DFT results

formula	system	theory	remark	isotropic hyperfine coupling constant a$_{iso}$ for ¹¹⁵In [MHz]	b(¹¹⁵In) (A∥ = a + 2b) [MHz]
bixbyite In$_2$O$_3$	oxygen vacancy adjacent to a magnesium-on-indium substitution ($\mathrm{V_{O}}$–$\mathrm{Mg_{In}}$), charge +2, spin 1/2, on the In site with 6 O at a mean 2.19 Å, about C1 symmetry, nucleus: In with 6 O at 2.15 to 2.26 Å, 2.26 Å from the atom with the most spin	HSE	the isotropic part lacks core polarization	-59.0	-1.84